Calculated properties

Compound; Space group; Functional; Result
Li10B14O25Br2; F23; r²SCAN with spin–orbit coupling; "energy separation of the spin-split valence bands 37 meV; valence-band spin-splitting constant 0.13 eV Å; conduction-band spin splitting Δc 0.00 meV"
La3Al5O12 garnet; -; r²SCAN with spin–orbit coupling; "energy separation of the spin-split valence bands 0.00 meV; valence-band spin-splitting constant 0.00 eV Å; conduction-band spin splitting Δc 0.00 meV; linear spin-splitting coefficient of the conduction band 0.00 eV Å"
LaTiTaO6; Pna2_1, No. 33; r²SCAN with spin–orbit coupling; "energy separation of the spin-split valence bands 1 meV; conduction-band spin splitting Δc 0.00 meV"
C17H15N3S2; P-1; r²SCAN with spin–orbit coupling; "energy separation of the spin-split valence bands 0.00 meV; valence-band spin-splitting constant 0.00 eV Å; conduction-band spin splitting Δc 0.00 meV; linear spin-splitting coefficient of the conduction band 0.00 eV Å"
RbZnScSe3; Cmcm, No. 63; r²SCAN with spin–orbit coupling; "energy separation of the spin-split valence bands 0.00 meV; valence-band spin-splitting constant 0.00 eV Å; conduction-band spin splitting Δc 0.00 meV; linear spin-splitting coefficient of the conduction band 0.00 eV Å"
KPtAgH6; P312, No. 149; r²SCAN with spin–orbit coupling; "energy separation of the spin-split valence bands 52 meV; valence-band spin-splitting constant 0.28 eV Å; conduction-band spin splitting Δc 57 meV"
Cu2MgSe2; R-3m, No. 166; r²SCAN with spin–orbit coupling; "energy separation of the spin-split valence bands 0.00 meV; valence-band spin-splitting constant 0.00 eV Å; conduction-band spin splitting Δc 0.00 meV; linear spin-splitting coefficient of the conduction band 0.00 eV Å"
Rb2AsO3F; Pnma; r²SCAN with spin–orbit coupling; "energy separation of the spin-split valence bands 0.00 meV; valence-band spin-splitting constant 0.00 eV Å; conduction-band spin splitting Δc 0.00 meV; linear spin-splitting coefficient of the conduction band 0.00 eV Å"
C17H12ClNO; P-1, No. 2; r²SCAN with spin–orbit coupling; "energy separation of the spin-split valence bands 0.00 meV; valence-band spin-splitting constant 0.00 eV Å; conduction-band spin splitting Δc 0.00 meV; linear spin-splitting coefficient of the conduction band 0.00 eV Å"
KLiCdS2; P3m1; r²SCAN with spin–orbit coupling; "energy separation of the spin-split valence bands 0.00 meV; conduction-band spin splitting Δc 0.00 meV"
Sr2CaAsCl3; P4/mmm, No. 123; r²SCAN with spin–orbit coupling; "energy separation of the spin-split valence bands 0.00 meV; valence-band spin-splitting constant 0.00 eV Å; conduction-band spin splitting Δc 0.00 meV; linear spin-splitting coefficient of the conduction band 0.00 eV Å"
CsNaSnO3; Cmcm; r²SCAN with spin–orbit coupling; "energy separation of the spin-split valence bands 0.00 meV; valence-band spin-splitting constant 0.00 eV Å; conduction-band spin splitting Δc 0.00 meV; linear spin-splitting coefficient of the conduction band 0.00 eV Å"